Calculated properties

We ran GFN1-xTB (tight binding) on tin sulfide (Sn6S) [P-31c, no. 163] and found that its lowest ω_opt(Γ) (< 0 if imaginary) is 45.86 cm⁻¹.
We ran PET-OMat-S (machine-learned potential) on Co2Ag [P-3m1] and found that its elastic stiffness coefficient c44 is 42.04 GPa, its VRH Poisson's ratio is 0.324, its speed of sound (longitudinal, polycrystalline) is 4.795 km s⁻¹, its polycrystalline transverse sound velocity is 2.447 km s⁻¹ and its elastic-constant Debye temperature TD is 344.6 K.
When lanthanum yttrium oxide (LaYO3) [P-3m1, no. 164] ((0001) plane strained biaxially by -1.6%) is calculated with LDA, the lattice parameter a is 3.692 Å, the unit cell dimension c is 11.89 Å, the calculated density is 6.527 g cm⁻³, the mean NN distance is 2.295 Å, the shortest La–neighbor distance in the first coordination shell is 2.259 Å and the maximum first-shell bond length around lanthanum is 2.624 Å.
When manganese zinc telluride (MnZnTe2) [P-3m1, no. 164] is calculated with MACE-MPA-0 (machine-learned potential), the volume per atom is 24.5 Å3/atom.